Within B3LYP-D4/C-PCM with 12 explicit outer waters, [Ga(NH$_3$)$_5$(H$_2$O)]³⁺ in aqueous solution (octahedral, singlet) is found to have an avg. d(Ga–NH3) of 2.084 angstrom, a Ga–water bond distance (avg.) of 2.106 angstrom, a number of H-bonds donated by the solute to the outer waters of 11 and a number of solute–outer water hydrogen bonds with the solute as acceptor of 0.00.